Simulation summary

| compound | system | method | widest Br–B–N angle [degrees] |
|---|---|---|---|
| gaseous BBr3(py) | name: tribromo(pyridine)boron | ωB97X-D3(BJ) | 111 |